Calculations on a neutral N vacancy (site 5 of 5) in Nb6WC2N5 (P1) (28-atom cell) with r²SCAN yield an average DOS within approximately ±0.4 eV of the Fermi level of 0.266 states/eV per atom.
With N12, we obtain for intermetallic PtSn<sub>4</sub> (Ccce) (remark: doubtful) an average DOS within approximately ±0.4 eV of the Fermi level of 0.400 states/eV per atom.
Calculations on a nanosheet of CdSnSeTe (R3m) (1-layer slab) with r2SCAN+D3(BJ) yield a calculated lowest direct band-gap energy E<sub>dir</sub> of 0.375 eV.
Calculations on a neutral vanadium-on-indium antisite in intermetallic V<sub>2</sub>Ru<sub>3</sub>In (P4/mmm) (simulation box of 24 atoms) with r²SCAN yield an average DOS within approximately ±0.4 eV of the Fermi level of 0.902 states/eV per atom, a spin polarisation near the Fermi level of 28.77 %, a total spin moment per cell of 4.596 μB and a largest single-site spin moment (m<sub>max</sub>) of 1.700 μB.